Calculated properties

Task: estimate the DFT (PBEsol) result for magnesium tetraboride (Pnma, no. 62) (+3.6% biaxial strain in (001), no Poisson relaxation).
Answer: elastic strain energy 25.45 meV/atom and avg. in-plane stress (+ = tension) 12.10 GPa

Task: estimate the DFT (r2SCAN) result for La2Pd2Ag (Cmmm, no. 65) (-1% (001) biaxial strain).
Answer: longest La–neighbour distance in the first coordination sphere 3.459 Å and out-of-plane strain ε⊥ for the (001) orientation 0.956 %

Task: estimate the hybrid DFT (HSE06) result for Hf2Zr4RuSn2 (Amm2, no. 38).
Answer: computed bandgap 0.00 eV

Task: estimate the v2-sregTM result for Fe2Sb3 (R-3c, no. 167).
Answer: magnetization M 0.31 μ_B/atom

Q: What does rVV10 give for SnPbAs2 (R3m) (+3.6% shear strain between [11-20] and [1-100])?
A: The density of states N(E) averaged over approximately EF ± 0.2 eV is 0.556 states/eV per atom, the average vF is 6.729 10⁵ m/s, the elastic strain energy is 2.499 meV/atom and the shear stress is 0.792 GPa.

Q: What does SOGGA give for BaCrF6 (R-3m, no. 166) ((0001)-layered antiferromagnetic order) (remark: doubtful: it includes the strain energy of another functional's geometry)?
A: The E − E(FM start) is 36.78 meV per Cr atom.

Q: What does DFT (r2SCAN) give for SnSi6C3Ge4 (Cm, no. 8) (remark: doubtful: it includes the strain energy of another functional's geometry)?
A: The formation energy per atom is 0.23 eV per atom.

Task: estimate the DFT (PBEsol) result for MgAgZn2S4 (Ama2).
Answer: incompressibility 69 GPa

Q: What does vdW-DF give for HfCoGa2 (Cmcm, no. 63) (+2% (100) biaxial strain)?
A: The density of states N(E) averaged over approximately EF ± 0.2 eV is 0.425 states/eV per atom.

Task: estimate the PET-OMat-S (machine-learned potential) result for LaMnSb2 (P4/nmm) (remark: without LO-TO splitting).
Answer: maximum zone-center phonon frequency (no LO-TO splitting) 182 cm^-1

Q: What does DFT (r2SCAN) give for CdGa4Sb4Se (R3m, no. 160) (+1.6% (0001) biaxial strain)?
A: The computed bandgap is 0.27 eV.

Q: What does hybrid DFT (HSE06) give for BaSbO3 (C2/m) (+1.5% uniaxial strain along [001]) (remark: doubtful)?
A: The electron effective mass m* is 0.28 m₀.

Task: estimate the r2SCAN+D4 result for C12H16Cl2AuN4O2 (P-1, no. 2) (P = 4 GPa).
Answer: volume per atom 8.5 Å³ per atom

Task: estimate the DFT (PBEsol) result for ordered In0.75Ga0.25N (I-42m, no. 121).
Answer: computed bandgap 0.00 eV

Task: estimate the DFT (r2SCAN) result for Ga4In3P5As2 (R3m).
Answer: volume per atom 23.3 Å³ per atom

Q: What does DFT (r2SCAN) give for Ti2Si2O7 (C2/m, no. 12) (ε_[010] = +2.25%, uniaxial) (remark: doubtful: it relaxed to a cell whose proportions differ from the given one's by over 8%)?
A: The max. atomic spin moment ms is 0.904 Bohr magnetons, the elastic strain energy is 2.000 meV/atom and the uniaxial stress (tension positive) is 2.804 GPa.